{"formula": "K-Ga-Sn compound K5GaSn2", "sg": "P2_1/m", "xc": "r2SCAN shifted to the HSE06 gap", "n(589 nm)": 2.30}